DFT results

[PW91] face-centered cubic Co: net spin moment = 1.65 μ_B/atom; vs experiment: saturation moment per atom 1.7 μB (close-packed cubic)
[PBE+U] Ca4Co6O13 (Fmm2): net spin moment = 0.00 μ_B/atom